- WFe5Al4 in P4/mmm, (110) surface, 8.1 Å film: HSE06 calculated E_g 0.00 eV
- alpha-CaF₂(311), 8.2 Å thin film: r²SCAN surface energy 1.15 J/m^2; vs lab value: CaF2 (fluorite, Fm-3m): surface energy = 0.45 J/m² (controlled cleavage)
- BiSbSc₈Te₆ in Immm, #71: PBEsol average volume per atom 24.7 Å3/atom
- Cu3Au-type Pt₃Ti(311), 4.7 Å thin film: HSE06 calculated E_g 0.00 eV
- GaAlSe3 in Cmc21, sheet, 3 layers: LDA electron affinity 4.40 eV
- MgRhY in Pnma, #62, Ag_Mg center, sublattice concentration 1/8: optB88-vdW mean density of states in a window of roughly ±0.4 eV centred on E_F 0.500 states/eV per atom
- Au₂Br₄KRb₅ in C2/m, #12: HSE06 B_0 11 GPa
- Tl2HgBr4 in C2/m, (100) surface, 11.8 Å film: r²SCAN electron affinity 3.91 eV
- Ti6AuGa5 in Immm, (001) surface, 11.8 Å film: r2SCAN+SOC (remark: doubtful: it includes the strain energy of another functional's geometry) surface energy 1.63 J/m^2
- Fe₄NiPd₂Pt₂ in C2/m, #12: PBEsol heat of formation -0.07 eV atom⁻¹
- PRuS(100) in P2₁/c, #14, 5.3 Å thin film: HISS+SOC electron affinity 4.83 eV
- VPd2Zn in P4/mmm: SevenNet-l3i5 (machine-learned potential) B_0 122 GPa
- CoIrTi₄ in P4/mmm, #123: GAM mean density of states in a window of roughly ±0.2 eV centred on E_F 0.640 states/eV per atom, spin polarization ratio near the Fermi energy 4.98 %, highest spin magnetic moment among all atomic sites 0.940 Bohr magnetons
- ScIrGa2 in Cmcm, (110) surface, 3.8 Å film: rMS-RPBEl (remark: doubtful: it includes the strain energy of another functional's geometry) surface energy 1.69 J/m^2
- Ag₃Ga₂LaO₆ in C2/m, #12: r²SCAN (remark: doubtful: the cell and its end members may not have kept one structure) ΔH_mix relative to AgGaO₂ (R3̄m) and AgLaO₂ (R3̄m) 91.47 meV/atom
- rhombohedral AlLaO₃: DD-RSH-CAM+SOC calculated largest E_g near the Fermi energy 6.492 eV, calculated E_gap (HOMO-LUMO) 6.492 eV; vs lab value: band gap = 5.6 eV (perovskite)